Computed values

Q: What does r2SCAN give for a Ga atom (with a share of the trapped electrons; neighbours O at 1.91, 1.98, 2.05 and 2.27 Å; nearest metal Ga at 2.56 Å; 1.57 Å from the defect) at an O vacancy (charge 0; the missing O was bonded to 2 Ga and 1 Zn; nearest metals Ga at 1.6 Å, Ga at 1.6 Å, Zn at 2.9 Å, Zn at 3.4 Å and Zn at 3.4 Å) in a-Ga-Zn-O (cation ratio Ga:Zn = 1:2) (remark: such values missed their lab check; a learned potential made the glass; includes a lasting rearrangement of the glass)?
A: The ⁷¹Ga quadrupole coupling constant (C_Q) is -21.2 MHz and the asymmetry ηQ of the quadrupole coupling tensor is 0.76.

Task: estimate the r²SCAN-D4//ωB97X-D3(BJ) result for the reaction IrI(CO)2(g) → Ir(CO)2(g) + I(g) (remark: not checked against measurements; includes a large, rough spin-orbit shift).
Answer: bond strength (BDE, 0 K) 3.04 eV

Q: What does r2SCAN give for wurtzite Al0.67Sc0.33N with 6.25% Zn on the cation sublattice compensated by V_N on 2.08% of N sites (zero pressure, single Al29Sc16Zn3N47 SQS realization, uniform (no nucleation or domain walls) switching through the layered hexagonal structure)?
A: The Ps = ΔP/2 along the c axis is 107.0 μC cm⁻².

Task: estimate the r2SCAN result for a-Ga-Zn-O (Ga:Zn = 5:1) containing an O_i defect (charge -2, as an oxide ion, with O bonded to Ga at 1.86 Å, Ga at 1.88 Å, Ga at 1.93 Å) (remark: a learned potential made the glass).
Answer: highest harmonic LVM wavenumber of the defect in a rigid host 676 cm⁻¹ and q_Bader of that O -1.34 e

Q: What does transition-state theory on HSE06-D3(BJ)//r²SCAN+rVV10 give for the reaction O-SiMe2(NMe2)* + H → O-SiMe(NMe2)(CH2)* + H2 (hydrogen abstraction by a radical; following O-H* + SiMe2(NMe2)2 → O-SiMe2(NMe2)* + HNMe2; the grafted Si is bonded to one O of the surface) on α-cristobalite SiO2(101) terminated by 4.9 non-geminal single silanol groups per nm² (in-plane supercell area 1.63 nm²) (remark: not checked against measurements)?
A: The log₁₀ of the rate of crossing the barrier from the gas, per free site, in s⁻¹, at p = 1 Torr and T = 100 °C is 1.5, the log₁₀ of the rate of crossing the barrier from the gas, per free site, in s⁻¹, at p = 1 Torr and T = 200 °C is 2.3, the log₁₀ of the rate of crossing the barrier from the gas, per free site, in s⁻¹, at p = 1 Torr and T = 300 °C is 2.9 and the log₁₀ of the rate of crossing the barrier from the gas, per free site, in s⁻¹, at p = 1 Torr and T = 400 °C is 3.3.

Task: estimate the harmonic transition-state theory on rev-vdW-DF2 result for the reaction CCHCHC* + O* → CCHCC* + OH* on Rh(211) (remark: this method missed its lab check on barriers; the barrier may be too low, as DFT didn't follow the whole path).
Answer: log10 of the forward rate coefficient in s⁻¹ per surface site at 200 °C, for unit coverages of the reactants -3.6, log10 of the forward rate coefficient in s⁻¹ per surface site at 300 °C, for unit coverages of the reactants -0.6, log10 of the forward rate coefficient in s⁻¹ per surface site at 400 °C, for unit coverages of the reactants 1.4 and log10 of the reverse rate constant in s⁻¹ at 300 °C, per site at unit coverages 2.2

Task: estimate the r²SCAN+rVV10 result for Li single atom on pristine 1T-phase TiS2 monolayer, free-standing (at the energy maximum along the penetration reaction coordinate).
Answer: deformation energy, E_def, of the 2D sheet 2.39 eV

Task: estimate the r2SCAN result for an O atom (bonded to 1 In and 2 Ga; 2.99 Å from the defect) at an O vacancy holding one H (charge -1; as H on metal; the missing O was bonded to 2 Ga and 1 Zn; nearest metals Ga at 1.9 Å, Zn at 2.5 Å, Ga at 2.9 Å, Ga at 3.1 Å and In at 3.6 Å) in am-InGaZnO4 (remark: such values missed their lab check; a learned potential made the glass; metals trap two of the electrons, and in HSE06 such forms are almost never as stable as charge +1; includes a lasting rearrangement of the glass).
Answer: oxygen-17 quadrupolar coupling C_Q 3.79 MHz and asymmetry ηQ of the quadrupole coupling tensor 0.14

Task: estimate the ωB97M-V//ωB97X-D3(BJ) result for gaseous La(OH) (name: hydroxolanthanum) (remark: not a one-electron transition, so may not be a spectrum's first strong band).
Answer: cation relaxation energy (E_relaxed − E_neutral geometry) -0.03 eV

Q: What does PBEsol (partly with r²SCAN force constants) + T-matrix and Boltzmann transport give for Sn at the Ga position in corundum-type Ga2O3 (charge +1, defect conc. 1E20 cm-3, w/o free-carrier scattering) (remark: the same calculation in r2SCAN missed its lab check on dopants that give free carriers; the defect's scattering is probably a little low)?
A: The mean phonon-defect scattering rate τ⁻¹ at 1.5 THz from the force-constant perturbation VK alone is 0.16 ns⁻¹, the mean phonon-defect scattering rate τ⁻¹ at 2 THz from the force-constant perturbation VK alone is 0.61 ns⁻¹, the mean phonon-defect scattering rate τ⁻¹ at 3 THz from the force-constant perturbation VK alone is 4.7 ns⁻¹, the mean phonon-defect scattering rate τ⁻¹ at 4 THz from the force-constant perturbation VK alone is 18 ns⁻¹, the mean phonon-defect scattering rate τ⁻¹ at 6 THz from the force-constant perturbation VK alone is 14 ns⁻¹ and the mean phonon-defect scattering rate τ⁻¹ at 8 THz from the force-constant perturbation VK alone is 60 ns⁻¹.

Q: What does PBEsol on r²SCAN geometries give for La_i in a-SiN:H ([H] = 20 at.%) (Fermi energy at midgap) (remark: not checked against measurements; the glass is a bond-switching model; the guest binds to a flaw of the glass in some cells; this method may prefer other sites)?
A: The energetically favored charge state is 1 e.

Task: estimate the rev-vdW-DF2 result for the reaction MoOCl* → MoO* + Cl* on Si-terminated Mo3Si(110).
Answer: stretched Mo-Cl bond length in the TS geometry (bond breaking) 3.73 Å, rigid-slab imaginary frequency at the first-order saddle point, given as a positive number 61 cm⁻¹, q_ads(TS), net Bader charge -1.39 e and zero-point vibrational energy correction to the forward reaction barrier -0.01 eV

Q: What does LAK on r²SCAN geometries give for an O atom (bonded to 2 In and 1 Ga; 2.71 Å from the defect) at an O vacancy (charge +2; the missing O was bonded to 2 In, 1 Ga and 1 Zn; nearest metals Zn at 2.0 Å, In at 2.2 Å, Ga at 2.3 Å, In at 2.6 Å and Zn at 3.1 Å) in a-InGaZnO (In:Ga:Zn = 4:2:3) (remark: such values missed their lab check; a learned potential made the glass)?
A: The oxygen-17 quadrupolar coupling C_Q is 4.50 MHz.

Task: estimate the PBE0-D3(BJ) result for the gas-phase reaction Se(NH2)2 → Se(NH2) + NH2.
Answer: Se-N internuclear distance to the outgoing ligand in the undissociated reactant 1.830 Å, total Wiberg-Mayer bond index to the leaving ligand 0.97, relaxed stretching force constant of the bond being broken 278 N/m, q_Bader(leaving ligand) in the reactant -0.38 e and bond snapping energy (electronic, unrelaxed fragments) 254 kJ mol⁻¹

Q: What does PBEsol on HSE06 geometries give for a gallium–phosphorus divacancy in 3C-GaP (charge q = +2, electron spin 1, symmetry ≈ Cs) (remark: such values missed their lab check; not corrected for spin contamination; values under 150 MHz may be the supercell's)?
A: The spin-spin contribution to the zero-field splitting D is 673 MHz and the magnitude of the spin-spin contribution to the fine-structure parameter E is 49 MHz.

Q: What does rev-vdW-DF2 give for tmm adsorbed on Al-terminated θ-CuAl2(001) (tmm: trimethylenemethane) (remark: this method missed its lab check)?
A: The formation energy referenced to gas-phase CH4 and H2 is 2.46 eV.

Task: estimate the harmonic transition-state theory on r²SCAN+rVV10//rev-vdW-DF2 result for the surface reaction between WCl5* and BH2* giving WCl4* and BH2Cl* on tungsten (110) (remark: the same calculation in rev-vdW-DF2 missed its lab check on barriers; only an estimate, as no saddle converged).
Answer: log10 of the forward rate coefficient in s⁻¹ per surface site at 200 °C, for unit coverages of the reactants 8.2, log10 of the forward rate coefficient in s⁻¹ per surface site at 300 °C, for unit coverages of the reactants 8.7, log10 of the forward rate coefficient in s⁻¹ per surface site at 400 °C, for unit coverages of the reactants 9.1 and log10 of the reverse rate constant in s⁻¹ at 300 °C, per site at unit coverages 10.0

Task: estimate the DD-PBE0 on HSE06 geometries result for Cr at the Si position in 4H-SiC (P63mc, hexagonal) (4H polytype, charge -1, spin 3/2, on the quasi-cubic site of Si, about Cs symmetry, nucleus: Si with 4 C at 1.85 to 1.89 Å, 3.08 Å from the atom with the most spin, mean of 4 alike) (remark: the isotropic part lacks core polarization).
Answer: ²⁹Si Fermi contact term -16.4 MHz and anisotropic part b of the silicon-29 hyperfine interaction (where A∥ = a + 2b) -0.75 MHz

Task: estimate the PBEsol on HSE06 geometries result for Cl at the O position in baddeleyite (ZrO2) (charge +2, spin 1/2, on the O site with 3 Zr at a mean 2.09 Å, about C1 symmetry, nucleus: Zr with 6 O at 2.02 to 2.33 Å and 1 Cl at 2.45 Å, 2.33 Å from the atom with the most spin) (remark: this charge is never the stable one).
Answer: Voronoi spin population of the atom -0.002 electrons

Q: What does one-shot HSE06 on r²SCAN+rVV10 orbitals and geometries give for a substrate-free HfO2 film 5 cation layers thick, cut parallel to the (111) plane of the non-polar Pbcn crystal (indices based on a 4.9 × 5.7 × 5.2 Å unit cell, +1.5% in-plane biaxial strain, no adsorbates) (remark: this method missed its lab check; the k-mesh can miss a band edge)?
A: The ionization energy from the bulk VBM averaged over both surfaces is 8.48 eV.

Q: What does r²SCAN+rVV10 give for an inhibitor layer of aniline (bound by aniline → C6H6N* + H*, opening a bond of the surface) on (OH + H)/Si(100)-(2×1) (1 OH and 1 H per dimer, all OH on the same side of the row) (1.18 nm² periodic slab, molecular surface concentration 0.8 nm⁻²) (remark: this layer may not form)?
A: The average length of the N–Si bonds anchoring the molecules to the surface is 1.74 Å, the mean fragment charge (Bader) for the largest adsorbed piece of a molecule is -0.77 e and the Δμz of the cell relative to the uninhibited surface, with z along the outward normal and positive meaning positive end outward is 0.10 e Å.

Task: estimate the LDA on r²SCAN geometries result for the (111) extrinsic stacking fault in BN (F-43m, cubic) (remark: not checked against measurements).
Answer: fault energy per unit area 169 mJ/m²

Q: What does RPBE-D3//r²SCAN+rVV10 give for CH2F2 adsorbate on NH2/NH-terminated β-Si3N4(0001) (6.0 NH2 nm⁻², 6.0 NH nm⁻²) (0.67 intact molecules per nm²) (remark: not checked against measurements)?
A: The E_ads (negative for stable adsorption) is -0.33 eV.

Q: What does harmonic transition-state theory on optB88-vdW//rev-vdW-DF2 give for the elementary step CHCCHCCCHCHO* + O* → CHCCHCCCHCO* + OH* on Ru(10-11) (remark: the same calculation in rev-vdW-DF2 missed its lab check on barriers; a lower path, on which other bonds change too, may exist; the barrier may be far too high, as the path may not begin at the reactant's lowest pose)?
A: The log10 of the forward rate coefficient in s⁻¹ per surface site at 200 °C, for unit coverages of the reactants is -5.2, the log10 of the forward rate coefficient in s⁻¹ per surface site at 300 °C, for unit coverages of the reactants is -2.1, the log10 of the forward rate coefficient in s⁻¹ per surface site at 400 °C, for unit coverages of the reactants is 0.2 and the log10 of the reverse rate constant in s⁻¹ at 300 °C, per site at unit coverages is -1.9.

Task: estimate the PBEsol result for (Ca, Si)-codoped w-GaN with Ca on 12.5% and Si on 12.5% of cation sites (zero external stress, random alloy modelled by one Ga36Ca6Si6N48 SQS) (remark: the same calculation in HSE06 missed its lab check).
Answer: theoretical band-gap energy (counting any defect levels) 1.30 eV

Task: estimate the RPBE//rev-vdW-DF2 result for *HCOO → *CO2 + *H over Cu(111).
Answer: barrier height from the adsorbed reactant to the transition state 0.97 eV

Q: What does LDA + Landauer transport give for the bcc W(110)/B20 CoSi(001) interface (bottom layer named first, 8:3 surface-cell coincidence, residual strain ≤ 1.9%, close-packed rows at 10° to those of the preceding crystal) (remark: the same calculation in r2SCAN missed its lab check on sharp joins of pure metals; an idealized interface; sensitive to the cell, as the crystal has few channels; its magnetic state is unsure)?
A: The specific resistance for spin-up electrons is 40.0 fΩ m² and the spin-down specific resistance is 40.0 fΩ m².

Task: estimate the a collision-limit estimate on ωB97M-V//PBE0-D3(BJ) result for the gas-phase reaction InCpCl2 → InCpCl + Cl (remark: not checked against measurements).
Answer: upper bound on log10(k∞/s⁻¹) at 200 °C -23.0, upper bound on log10(k∞/s⁻¹) at 300 °C -16.0 and upper bound on log10(k∞/s⁻¹) at 400 °C -11.0

Task: estimate the r²SCAN + Kubo-Greenwood on PBEsol geometries result for randomly located palladium vacancy defects (V_Pd) in PdSi (Pnma, orthorhombic) (concentration 12% on the palladium sublattice, 6.2 per 100 sites overall, frozen ions, orientationally averaged) (remark: not checked against measurements; a cell changed shape, which a film might not allow).
Answer: ρ0 85.4 μΩ cm and concentration-normalised residual resistivity of the defects 14 μΩ cm per % of sites

Task: estimate the B2GP-PLYP-D3(BJ)//ωB97X-D3(BJ) result for the gas-phase dissociative ionization e⁻ + P(NMe2) → P⁺ + NMe2 + 2 e⁻ (remark: not checked against measurements).
Answer: 0 K thermochemical threshold energy 13.13 eV

Q: What does binary-encounter-Bethe (BEB) theory on Hartree-Fock orbitals with an ωB97M-V threshold give for gaseous Sn(OMe)4 (name: tetramethoxotin) (remark: not checked against measurements)?
A: The σ_ion (total, electron impact, 12 eV) is 0.497 Å², the σ_ion (total, electron impact, 15 eV) is 1.99 Å², the σ_ion (total, electron impact, 20 eV) is 5.70 Å², the σ_ion (total, electron impact, 30 eV) is 12.2 Å², the σ_ion (total, electron impact, 50 eV) is 18.3 Å² and the σ_ion (total, electron impact, 70 eV) is 20.1 Å².

Task: estimate the HSE06 result for Pca2₁ HfO2 with 3.12% Gd on cation sites and 1.56% F on anion sites (zero external stress, random alloy modelled by one Hf31GdO63F SQS) (remark: not checked against measurements).
Answer: a-axis lattice constant 5.257 Å, lattice parameter b 5.047 Å and lattice constant c 5.078 Å